Calculated properties

r2SCAN+rVV10 predicts that the reaction O-H* + MoCp2H2 → O-MoH(C5H5)2* + H2 (MoCp2H2 = bis(cyclopentadienyl)dihydridomolybdenum) at a full inhibitor layer of bis(dimethylamino)dimethylsilane (bound by SiMe2(NMe2)2 + H* → SiC4H12N* + C2H7N; 2.1 per nm²) on amorphous SiO2 film surface with an areal OH density of 4.1/nm² (surface cell area 1.45 nm²) (remark: not checked against measurements; a spectator ligand has slipped on or left its metal; an unconfirmed saddle; one patch of a glass that a learned potential made; the slab has a lower form) has a ΔE‡ relative to the separated reactants of 2.26 eV, a reaction barrier from the adsorbed state of 3.06 eV and a change in transition-state energy on inhibition, inhibited minus uninhibited, most favourable site on each surface of 2.06 eV.
HSE06-D3(BJ)//r2SCAN+rVV10 predicts that the reaction N-H* + Hf(NMe2)4 → N-Hf(NMe2)3* + HNMe2 (Hf(NMe2)4 = tetrakis(dimethylamido)hafnium) at a full inhibitor layer of butyltrihydroxysilane (bound by Si(nBu)(OH)3 + NH2* → SiC4H11O3* + NH3; 3.4 per nm²) on amorphous Si3N4 with 4.3 NH2 and 4.3 NH per nm² (1.16 nm² cell) (remark: not checked against measurements; from a constrained structure, not a true saddle; its edge-sharing tetrahedra may be unusually reactive; one patch of a glass that a learned potential made; the slab has a lower form) has a ΔE‡ relative to the separated reactants of 6.38 eV, a reaction barrier from the adsorbed state of 7.16 eV and a change in transition-state energy on inhibition, inhibited minus uninhibited, most favourable site on each surface of 7.31 eV.
HSE06-D3(BJ)//r2SCAN+rVV10 gives the reaction O-Hf(C5H5)(NMe2)2* + O3 → O-Hf(C5H5)(NMe2)(NMeCH2-OOOH)* (oxidant's insertion; following O-H* + HfCp(NMe2)3 → O-Hf(C5H5)(NMe2)2* + HNMe2; the grafted Hf is bonded to two O of the surface) on hydroxylated monoclinic HfO2(-111), with 2.3 terminal OH and 2.3 bridging OH per nm² (1.31 nm² cell) (remark: not checked against measurements; a barrierless path may exist; a higher saddle may lie on the way; one determinant describes ozone poorly) a ΔETS with reactants at infinite separation as reference of 0.15 eV and a barrier for the reverse reaction of 2.34 eV.
r2SCAN+rVV10 predicts that the reaction MoO2Cl2 → MoO2Cl2* (between the inhibitors) at a full inhibitor layer of butylphosphonic acid (bound by BuPO3H2 → PC4H10O3* + ½ H2; 5.4 per nm²), less one molecule per cell, on bare W(110) (1.48 nm² cell) (remark: not checked against measurements; the inhibitors move aside, over an unknown barrier; the reference layer relaxed to a lower form; the top may be a constrained point on the way into the layer) has a ΔE‡ relative to the separated reactants of -0.84 eV.
r2SCAN+rVV10 gives the reaction Ru(PhEt)(Et-chd) → Ru(PhEt)* + Et-chd* (Ru(PhEt)(Et-chd) = (1-ethyl-1,4-cyclohexadiene)(ethylbenzene)ruthenium) at a full inhibitor layer of 3-hexyne (bound by hexyne → C6H9* + ½ H2; 3.2 per nm²) on clean Ru(0001) (surface cell area 1.57 nm²) (remark: not checked against measurements; a structure isn't fully relaxed; from a constrained structure, not a true saddle; its electronic state is in doubt; the inhibitors move aside, over an unknown barrier) a ΔE‡ relative to the separated reactants of 7.25 eV, a reaction barrier from the adsorbed state of 8.04 eV and a change in transition-state energy on inhibition, inhibited minus uninhibited, most favourable site on each surface of 9.36 eV.
r2SCAN+rVV10 gives the reaction [C6H18NSi2]* + Ru(EtCp)2 → EtCp* + [C6H18NSi2]Ru(EtCp) (Ru(EtCp)2 = bis(ethylcyclopentadienyl)ruthenium) at a full inhibitor layer of hexamethyldisilazane (bound by SiMe3(NHSiMe3) → Si2C6H18N* + ½ H2; 1.7 per nm²) on clean TiN(100) surface (surface cell area 1.78 nm²) (remark: not checked against measurements; from a constrained structure, not a true saddle; its electronic state is in doubt) a ΔE‡ relative to the separated reactants of 5.38 eV and a reaction barrier from the adsorbed state of 6.42 eV.
ωB97M-V//r2SCAN+rVV10 gives the reaction PhCOOH → C7H5O2* + H* (by O-H scission; PhCOOH = benzoic acid) on amorphous Al2O3 film surface with an areal OH density of 7.2/nm² (surface cell area 1.11 nm²) (remark: r2SCAN+rVV10 missed its lab check on barriers; one patch of a glass that a learned potential made; other bonds change too; the slab has a lower form) a ΔE‡ relative to the separated reactants of -1.29 eV.
r2SCAN+rVV10 gives the reaction Hf(NMe2)4 → C8H23HfN4* + H* (by C-H scission; Hf(NMe2)4 = tetrakis(dimethylamido)hafnium) at a full inhibitor layer of pyrrole (bound by pyrrole → C4H4N* + ½ H2; 4.0 per nm²) on clean Cu(111) (surface cell area 1.48 nm²) (remark: not checked against measurements; the inhibitors move aside, over an unknown barrier) a ΔE‡ relative to the separated reactants of 0.10 eV, a reaction barrier from the adsorbed state of 0.93 eV and a final-state energy with products adsorbed, relative to reactants at infinite separation of -0.36 eV.